Calculated properties

Compound & Space group & System & Theory & Remark & Result \\
\hline
second reaction intermediate for cleavage of the Si–N bond in SiF$_{3}$-N(SiH$_{3}$)$_{2}$ (silicon nitride cluster model) by HF$_{2}$⁻ in aqueous solution & - & 4 further explicit waters, etchant at 1 mol/L, associative path; at this point: adduct & ωB97M-V/SMD//B3LYP-D4 & - & Wiberg bond index of the Si–N bond to the leaving group 0.58; IAO charge on the central Si atom 1.94 e; intrinsic atomic orbital (IAO) charge of the departing nitrogen -1.33 e \\
monoclinic zirconium dioxide & - & F$_\text{i}$–Si$_\text{Zr}$, q = -1, point group C1 & HSE06 at r²SCAN's lattice & - & Si-F bond distance at the defect site 1.535 Å \\
alpha-quartz SiO2 & P3221 & Tc on Si's site, net spin 1 μB at charge +2 and 2 μB at charge +1 & DD-r²SCAN & such barriers missed their lab check, and real ones can be far lower & classical hole-capture energy barrier from the crossing of the configuration-coordinate curves, initial charge +1 0.06 eV; Marcus barrier height for hole trapping at the defect with charge +1 0.03 eV \\
β-gallium(III) oxide & #12 & H$_\text{i}$–S$_\text{O}$, on O bonded to 3 Ga at 1.91 Å on average, magnetization 0 μB per cell at charge +3 and 1 μB per cell at charge +2 & r2SCAN & one charge is never the lowest (negative U); the pair isn't bound at some charges & mass-weighted atomic displacement between the relaxed +3 and +2 charge states 5.64 amu^½ Å; largest atom displacement on changing charge state, +3/+2 0.83 Å \\
gaseous SnF(OH)3 & - & name: fluorotrihydroxotin & G0W0@ωB97X-D3(BJ)//ωB97X-D3(BJ) & not checked against measurements & IE of occupied level 8, numbered from the top with degenerate levels merged 19.1 eV; IE of occupied level 9, numbered from the top with degenerate levels merged 31.3 eV; IE of occupied level 10, numbered from the top with degenerate levels merged 35.8 eV \\
CH$_{3}$CH$_{2}$CH$_{2}$C* dissociation to CH$_{3}$CH$_{2}$CHC* + H* on the CoSi$_{2}$(110) surface exposing both Co and Si & - & - & harmonic transition-state theory on optB88-vdW//rev-vdW-DF2 & the same calculation in rev-vdW-DF2 missed its lab check on barriers & lg(k$_{fwd}$/s⁻¹) at 200 °C 4.2; lg(k$_{fwd}$/s⁻¹) at 300 °C 5.7; lg(k$_{fwd}$/s⁻¹) at 400 °C 6.7; common logarithm of the rate constant of the back reaction in s⁻¹ per site, at 300 °C and unit coverages 6.8 \\
gaseous TiEtCl & - & name: chloro(ethyl)titanium & G0W0@ωB97X-D3(BJ)//ωB97X-D3(BJ) & not checked against measurements & IE of occupied level 13, numbered from the top with degenerate levels merged 24.6 eV \\
α-beryllia & - & Li$_\text{Be}$ defect, total spin moment of 2 μB in the +1 charge state and 1 μB in the 0 charge state & HSE06 & such energies were too low in their lab check & vertical luminescence energy for conduction-band electron capture, initial defect charge +1 8.36 eV; E$_{abs}$ for hole photoemission to the valence band from q = +1 (vertical) 1.20 eV \\
cubic boron nitride & - & substitutional vanadium on the boron site, charge 0, spin 1, about Td symmetry, nucleus: V with 4 N at 1.83 Å, part of the defect and with the most spin & r²SCAN on HSE06 geometries & not checked against measurements & quadrupole coupling constant e²qQ/h for ⁵¹V 0.00 MHz \\
atomic N on the Si-terminated C49-TiSi2(021) surface & - & axes a < c < b, 1.2 N atoms/nm², most stable site & rev-vdW-DF2 & the real surface would probably be partly covered by its own adatoms & N local vibrational mode (LVM) frequency, lowest of three, host frozen 306 1/cm; N vib. freq. (fixed host, 2nd highest of 3 modes) 365 1/cm; highest of the three N normal-mode frequencies in a rigid host 782 1/cm \\
3C-silicon carbide & #216 & V$_\text{C}$–P$_\text{Si}$, 3C polytype, charge +2, spin 1/2, about C3v symmetry, nucleus: C with 4 Si at 1.84 to 1.91 Å, 4.87 Å from the atom with the most spin, mean of 3 alike & HSE06 & - & principal ¹³C hyperfine coupling constant of smallest magnitude 6.18 MHz; intermediate-magnitude principal value of the ¹³C hyperfine tensor 6.19 MHz; largest-magnitude principal component of the carbon-13 HFC tensor 16.4 MHz; core-polarization correction to the ¹³C Fermi-contact hyperfine coupling -3.40 MHz \\
monoclinic hafnia & - & Cu$_\text{i}$–Ba$_\text{Hf}$, charge 0, spin 1/2, about C1 symmetry, nucleus: Hf with 7 O at 2.06 to 2.22 Å and 1 Cu at 2.55 Å, 2.55 Å from the atom with the most spin & r²SCAN on HSE06 geometries & - & spin density integrated over the atom's Voronoi cell -0.005 electrons \\